DFT results

Formula; Case; Functional; Remark; ΔEB(O 1s, initial state) with respect to the pristine-film O average [eV]; O 1s binding energy shift in the initial-state approximation, relative to the same atom without the defect [eV]
InGaZnO4 (amorphous); "O atom (bonded to 1 In and 2 Ga; 2.93 Å from the defect) at an O vacancy holding two H (charge +2; as one H on metal and a hydroxyl; the missing O was bonded to 3 In; nearest metals In at 2.0 Å, In at 2.1 Å, In at 2.3 Å, Zn at 3.1 Å and In at 3.2 Å)"; r2SCAN; "not checked against measurements; a learned potential made the glass; without the cell's charged background, about 0.2 eV higher per unit of positive charge; with the core hole its sign may differ"; 0.58; 0.09
amorphous In-Ga oxide (In:Ga = 1:1); "O atom (bonded to 2 Ga; to 1 In and 2 Ga without the defect; 1.80 Å from the defect) at interstitial H (charge -1; as a hydroxyl; nearest metals Ga at 2.5 Å, In at 2.7 Å, Ga at 2.8 Å, In at 3.1 Å and Ga at 3.3 Å)"; r2SCAN; "not checked against measurements; a learned potential made the glass; it may ionize in a larger cell; metals trap two of the electrons, and in HSE06 such forms are almost never as stable as charge +1; includes a lasting rearrangement of the glass; without the cell's charged background, about 0.2 eV higher per unit of positive charge; with the core hole its sign may differ"; -0.26; 0.10
In-Ga-O in the amorphous phase (In:Ga at. ratio 1:5); "O atom (bonded to 1 In and 2 Ga; 2.56 Å from the defect) at an O vacancy holding one H (charge -1; as H on metal; the missing O was bonded to 3 Ga; nearest metals Ga at 1.9 Å, Ga at 2.0 Å, Ga at 2.6 Å, Ga at 3.2 Å and Ga at 3.4 Å)"; r2SCAN; "not checked against measurements; a learned potential made the glass; metals trap two of the electrons, and in HSE06 such forms are almost never as stable as charge +1; without the cell's charged background, about 0.2 eV higher per unit of positive charge; with the core hole its sign may differ"; -0.20; -0.13
amorphous In-Ga-Zn-O (In:Ga:Zn = 2:1:1); "O atom (bonded to 2 In and 1 Zn; 2.87 Å from the defect) at interstitial H (charge +1; as a hydroxyl; nearest metals Zn at 2.5 Å, Ga at 2.5 Å, In at 2.6 Å, Ga at 2.7 Å and In at 2.8 Å)"; r2SCAN; "not checked against measurements; a learned potential made the glass; without the cell's charged background, about 0.2 eV higher per unit of positive charge; with the core hole its sign may differ"; -0.34; -0.03